At the DFT-PBE level, Nb6As5P (C2, No. 5) (+1% isotropic strain within the (001) plane) shows a volume of 18 A^3/atom.

According to DFT-PBEsol, PtNi6 (C2/m, No. 12) (antiferromagnetic order between adjacent (010) planes) has a calculated density of 11.71 g cm⁻³ and a mean nearest-neighbour distance of 2.442 Å.